Simulation summary

Calculations on interstitial N in LiY5Al3 (P63/mcm) with DFT-r2SCAN yield a change of the cell's net moment with one N atom added of -1.02 μB.
Calculations on the nitrogen interstitial (N_i) in Ca3Ga (#63) with DFT-r2SCAN yield a change of the cell's net moment with one N atom added of 0.44 μB.